amorphous SiO₂ with 4.1 OH/nm², band of the O-H stretch of OH bonded to Si (2 modes per cell) at the reacting site before the step O-H* + Si2Cl6 → O-Si(SiCl3)Cl2* + HCl (SiCl3 = trichlorosilyl), slab model with a cell area of 1.5 nm² by GGA-PBEsol (remark: not checked against measurements; one small patch, and a learned potential made the glass; rough, from few k-points) -> sum of the two in-plane components of the infrared intensity per cell 160 km/mol
Hf(NMe2)4 adsorbed on Ge(100)-(2×1), with one Cl on each dimer atom, coverage 0.78 per nm², intact by RPBE-D3//r²SCAN+rVV10 (remark: not checked against measurements; the gap nearly closes, so it's sensitive to the cell and method; at best metastable, as a reacted form is lower in r2SCAN+rVV10) -> E_ads (negative for stable adsorption) -0.61 eV
Mg/Si co-substituted wurtzite Al₀.₆₇Sc₀.₃₃N with cation-site fractions of 8.33% Mg and 8.33% Si, cell and ions relaxed to zero stress, single Al₂₄Sc₁₆Si₄Mg₄N₄₈ SQS cell by r²SCAN+rVV10 -> ε⊥(0) relative to c at fixed strain 9.61, c-axis static dielectric constant, strain-clamped 13.38
HCN adsorbed on Si-terminated ZrSi2(021) (axes c < a < b) by RPBE//rev-vdW-DF2 (remark: the same calculation in rev-vdW-DF2 missed its lab check on binding energies) -> free energy of adsorption with harmonic vibrational contributions at 200 °C and 10 Pa 0.32 eV, free energy of adsorption with harmonic vibrational contributions at 300 °C and 10 Pa 0.59 eV, free energy of adsorption with harmonic vibrational contributions at 400 °C and 10 Pa 0.85 eV
freestanding nanosheet of polar Pmn2_1-phase HfO₂ with (011) faces and 3 cation layers, Miller indices based on a 3.4 × 5.1 × 3.8 Å unit cell, unpassivated, surfaces named according to the polarization before relaxation by r²SCAN+rVV10 (remark: not checked against measurements; the film left that phase as it relaxed, and what it became depends on the search) -> ⟨M–O⟩ bond length of 2-coordinated O at the positive polar (P⁺) termination 1.98 Å, mean Bader charge qB of μ_2-O at the surface on the positive side of the polarization -1.22 e, ⟨M–O⟩ bond length of 3-coordinated O at the positive polar (P⁺) termination 2.13 Å, mean Bader charge qB of μ_3-O at the surface on the positive side of the polarization -1.33 e, ⟨M–O⟩ bond length of 4-coordinated O at the positive polar (P⁺) termination 2.19 Å, mean Bader charge qB of μ_4-O at the surface on the positive side of the polarization -1.35 e
deposition reaction Ni(PF₃)₄ + 2 SiCl₄ + 4 H₂ → NiSi₂ + 4 PF₃ + 8 HCl (solid NiSi₂, all other species gaseous) by RPBE//rev-vdW-DF2 (remark: this method missed its lab check, putting depositions too far uphill) -> electronic reaction energy ΔEr 6.00 eV, Gibbs free energy change at 200 °C for gaseous reactants and products each at 1 bar 1.90 eV, Gibbs free energy change at 300 °C for gaseous reactants and products each at 1 bar 1.10 eV, Gibbs free energy change at 400 °C for gaseous reactants and products each at 1 bar 0.32 eV
Rh (Fm3̄m), isolated [110] nanowire with a diameter of 0.63 nm, made, 6 atoms per unit cell, T = 300 K, transport along the wire axis by PBEsol on rescaled r²SCAN geometries (remark: not checked against measurements; functionals differ widely on its moments) -> ballistic conductance 6.99 G₀, ballistic conductance per unit cross-sectional area 1.79 ×10¹⁵ S/m², Sharvin conductance per unit area relative to the bulk value 0.768, σ/σ_bulk in the constant relaxation time approximation with τ = τ_bulk 0.333, fraction of the ballistic conductance carried by the more conductive spin channel 50 %
gas-phase dissociative ionization e⁻ + Zr(OiPr)3 → Zr(OiPr)2 + OiPr⁺ (rearranged) + 2 e⁻ by B2GP-PLYP-D3(BJ)//ωB97X-D3(BJ) (remark: not checked against measurements; a ground state's spin is unsure) -> 0 K thermochemical limit for the reaction 10.98 eV
ZnInGaO4 (R3m), interstitial Mg, ordered model, charge +2 by HSE06 hybrid DFT -> Mg self-force constant along the softest principal axis 9.5 eV/Å², intermediate principal value of the onsite force-constant tensor Φii of the magnesium atom 12.5 eV/Å², Mg self-force constant along the stiffest principal axis 12.5 eV/Å²
interstitial O in amorphous In-Ga-Zn oxide (In:Ga:Zn = 3:1:2), at a site where it rests at charge 0 as a peroxide ion, with O bonded to Zn at 2.16 Å, In at 2.21 Å, In at 2.40 Å, and O bonded to In at 2.12 Å, In at 2.25 Å, Fermi level at the conduction band minimum, against ½O2 by r2SCAN meta-GGA (remark: a learned potential made the glass; not checked against measurements, and a related check on crystals missed; a single hole may be bound too weakly; one site in one model; includes a lasting rearrangement of the glass) -> E_f (q = -1) -0.30 eV
clean C54 TiSi₂(001) surface, surface Si atom (bonded to 2 Si and 4 Ti, and to Sn of the adsorbate; 0.1 Å below the adsorbate-free surface's top heavy atom) beside reacted Sn(NMe2)4 (split into C2H6NSn (on Si and Ti), 2 × C2H6N (on Ti) and C2H6N (on Si)), adsorbate coverage of 0.64 per nm² by r²SCAN+rVV10 (remark: the thin slab distorts; the surface is metastable, as it has a lower form; other products may be lower) -> shortest Si–Si bond length 2.40 Å, longest Si-Si bond distance 2.56 Å, shortest Si–Ti bond length 2.57 Å, maximum bond distance r_max(Si–Ti) 2.92 Å, interatomic distance of the Si-Sn bond (substrate to adsorbate) 2.74 Å
first intermediate in the aqueous cleavage of the Si-Si bond of SiH3-SiH3 (a cluster model of silicon) by OH⁻ with N(CH3)4⁺, 3 further explicit waters, etchant at 1 mol/L, its parts already together, associative path; at this point: adduct by ωB97M-V/SMD//B3LYP-D4 -> Wiberg index of the scissile Si–Si bond to the leaving group 0.97, IAO-derived charge of the silicon center 0.54 e, q_IAO(leaving Si) 0.31 e, Wiberg bond index of the newly formed Si–O bond 0.36
aqueous [Al(CH4N2O)(H2O)5]³⁺, octahedral, singlet, ligand bound by 1 carbonyl O; ligand, in any protonation state: urea by B3LYP-D4/C-PCM with 12 explicit outer waters -> mean bond length from Al to the ligand's carbonyl O 1.873 Å, mean Al–O(H2O) bond length 1.914 Å, count of donated hydrogen bonds to outer-sphere water 10, H-bond count with outer waters (solute as acceptor) 2
ionizing collision of an electron with a free RuI₂(CO)₃ molecule producing RuI(CO)₃ + I⁺ + 2e by r²SCAN-D4//ωB97X-D3(BJ) (remark: not checked against measurements; includes a large, rough spin-orbit shift) -> 0 K thermochemical limit for the reaction 12.44 eV
Cu3Au-type TiZn₃ by r²SCAN+rVV10//rev-vdW-DF2 (remark: not checked against measurements) -> formation enthalpy at 298 K including harmonic vibrational contributions -0.228 eV/atom
reaction Ir(MeCp)(chd)(g) + 9/4 (CH3)3CNH2(g) → Ir(s) + 75/8 C2H4(g) + 9/4 HCN(g), chd: 1,3-cyclohexadiene by optB88-vdW//rev-vdW-DF2 (remark: this method missed its lab check, putting depositions too far uphill) -> electronic reaction energy ΔEr 9.24 eV, Gibbs free energy change at 200 °C for gaseous reactants and products each at 1 bar 1.63 eV, Gibbs free energy change at 300 °C for gaseous reactants and products each at 1 bar 0.23 eV, Gibbs free energy change at 400 °C for gaseous reactants and products each at 1 bar -1.15 eV
In₂LiPd (Fm3̄m) by GGA-PBEsol (remark: not checked against measurements) -> SF, summed over both spins 25.3 Å⁻², mean Fermi velocity vF 11.6 ×10⁵ m/s, Fermi-level DOS per atom 0.282 states/(eV atom)
dimerized Si(100) (2×1) with a monolayer of H, one on each dimer atom, O atom (in C3CoNO4; bonded to C; one of 3 alike) of reacted Co(CO)3(NO) (inserted into a surface Si-Si bond), adsorbate coverage of 0.85 per nm² by r²SCAN on r²SCAN+rVV10 geometries (remark: other products may be lower) -> ground-state q_Bader(O) -1.14 e, range of initial-state O 1s core-level shifts among like atoms (max − min) 0.14 eV
Pt substituting for one Si atom at a depth of 0.6 Å in Co/Si-terminated CoSi(100) by rev-vdW-DF2 (remark: this method missed its lab check on pure metals; the clean slab may be magnetic) -> reaction energy ΔE for host + Pt(s) → Pt-substituted host + Si(s) 1.52 eV
amorphous indium zinc oxide with an atomic In:Zn ratio of 2:1, O atom (bonded to 4 In and 1 Zn at 2.09 to 2.51 Å), pristine structure from quench run 1 by r2SCAN meta-GGA (remark: such values missed their lab check; a learned potential made the glass) -> ¹⁷O QCC (C_Q) 1.63 MHz, η (EFG) 0.80
isolated Cu adatom on W(100) by RPBE (remark: the same calculation in r2SCAN+rVV10 missed its lab check on metal adatoms) -> energy change on adsorbing an isolated atom on the surface (negative if bound) -3.350 eV
gas-phase dissociative ionization e⁻ + tBu-amd → CH3CNC(CH3)3⁺ + NtBu + 2 e⁻, parent molecule: the neutral radical of the N,N'-di-tert-butylacetamidinato ligand by PBE0-D3(BJ)//ωB97X-D3(BJ) (remark: not checked against measurements) -> 0 K thermochemical limit for the reaction 8.47 eV
clean Si(001)-(2×1) with one C atom in the nearest equivalent top-layer site not bonded to the reaction site, reaction GeH4(g) → GeH3* + H* (dissociative adsorption) at the two atoms of one dimer (bare Si and bare Si), 2.36 nm² simulation cell by transition-state theory on HSE06-D3(BJ)//r²SCAN+rVV10 (remark: r2SCAN+rVV10 missed its lab check on barriers) -> log10 k_ads→TS (k in s⁻¹) at 800 °C 10.9, log10 k_ads→TS (k in s⁻¹) at 1000 °C 11.1
bare cubic TaN(100), distorted, MoO2Cl2 adsorbed, lateral cell area 1.54 nm², under 10 Pa of gas by transition-state theory on optB88-vdW//r²SCAN+rVV10 (remark: not checked against measurements; its electronic state is in doubt; the ideal slab's distortion is peculiar to this cell) -> log₁₀ of the equilibrium fractional surface coverage of the undissociated molecule at 250 °C, reactions excluded 0.0
Si(001)-(2×1)-H surface, reaction GeH2(g) + H* → GeH3* (insertion in a surface bond) at a surface Ge atom next to Ge, 2.36 nm² simulation cell by transition-state theory on ωB97M-V//r²SCAN+rVV10 (remark: not checked against measurements) -> log10 k_ads→TS (k in s⁻¹) at 400 °C 10.7, log10 k_ads→TS (k in s⁻¹) at 600 °C 11.3, log10 k_ads→TS (k in s⁻¹) at 800 °C 11.6, log10 k_ads→TS (k in s⁻¹) at 1000 °C 11.8
Pt single atom on pristine 1T-phase PtS₂ monolayer, free-standing, relaxed adsorption geometry by r²SCAN+rVV10 (remark: this method missed its lab check) -> magnitude of z relative to the sheet midplane 2.19 Å
Si(001)-(2×1):H with one Sn atom in the nearest like top-layer position not directly bonded to the reaction site, which is itself not part of the H coverage, reaction Ge2H6(g) → GeH3* + GeH3* (dissociative adsorption) at the two atoms of one dimer (bare Si and bare Si), 2.36 nm² simulation cell by rev-vdW-DF2//r²SCAN+rVV10 (remark: not checked against measurements) -> E_ads before reaction (negative = bound) -0.51 eV, energy change on going from the separated reactants to the product -2.47 eV
the gas-phase reaction TaCl4(NiPr2) → TaCl4(NHiPr) + propene by transition-state theory on PBE0-D3(BJ) (remark: not checked against measurements) -> log10 of the HPL rate constant k∞ in s⁻¹ at 200 °C -8.2, log10 of the HPL rate constant k∞ in s⁻¹ at 300 °C -4.3, log10 of the HPL rate constant k∞ in s⁻¹ at 400 °C -1.5
monolayer SnSe in the SnS structure, -2% equibiaxial strain, relaxation seeded with a polar structure by DFT-LDA (remark: not checked against measurements; it has no polar well) -> VBM relative to the vacuum level above -4.061 eV, E_CBM − E_vac (top side) -3.523 eV
loss of one H atom from adsorbed MoH₂ to the surface, forming MoH* and H*, on Si-terminated Mo₅Si₃(110) by rev-vdW-DF2 (remark: this method puts whole depositions too far uphill) -> reaction energy at infinite separation of the adsorbed species -0.04 eV
the gas-phase ion-pair formation e⁻ + Co(CO)2(NO)(OH2) → Co(CO)(NO)(OH2)⁻ (as loosely held pieces) + CO⁺ + e⁻ by B2GP-PLYP-D3(BJ)//ωB97X-D3(BJ) (remark: not checked against measurements) -> 0 K thermochemical limit for the reaction 14.26 eV
polar orthorhombic (Pca21) HfO2 with V on 6.25% of the cation sites and N on 3.12% of the anion sites, stress-free, one quasi-random Hf30V2O62N2 cell, uniform polarization reversal with oxygen crossing the cation planes, through Pbcm by HSE06 on r²SCAN+rVV10 geometries -> theoretical band-gap energy (at the transition state) 3.8 eV